Calculated properties

[r²SCAN+SOC] InAg4Au in No. 65: atomic volume = 17.9 Å^3/atom
[r2SCAN] Pt3Ir3V2 in No. 187, neutral antisite iridium on the vanadium sublattice (Ir_V) (site 2 of 2), 24-atom supercell, elemental reference states: formation energy E_f = 2.68 eV
[PBEsol] Pd2Co in No. 139 (remark: without LO-TO splitting): ω_max(Γ) = 250 cm⁻¹
[r2SCAN] Al3Ga5Sb8 in No. 35, arsenic-on-antimony substitution (As_Sb) (next to 3 Al and 1 Ga), on 1 of 16 sublattice sites: lattice parameter a = 8.665 Å, b-axis lattice constant = 8.666 Å, unit cell dimension c = 12.20 Å, average distance from the dopant site to its 4 nearest neighbors = 2.515 Å, relative variation of the volume per atom = -1.523 %
[PBEsol] AlAu2La2 in No. 127, neutral gold vacancy (V_Au), 30-atom supercell, elemental reference states: formation energy E_f = 1.65 eV
[PBEsol] Pd3Np in No. 194, (0001) slab, 7.1 Å thick film: electronic DOS in a window of about ±0.2 eV centered on the Fermi energy = 2.169 states/eV per atom, spin polarization around the Fermi energy = 80.80 %, maximum atom-resolved spin moment = 3.429 μB
[PBEsol+DMFT] Mo2Y2O7 in No. 227: maximum PM-phase persistent d-shell moment = 1.675 μB, largest instantaneous d-electron local moment = 2.146 μB
[r2SCAN] NbPtGe in P21/m: lattice parameter a = 6.659 Å, b-axis lattice constant = 3.848 Å, unit cell dimension c = 11.33 Å, density = 12.38 g/cm3, nearest-neighbor distance averaged over all atoms = 2.536 Å, β (conventional cell) = 90.24 deg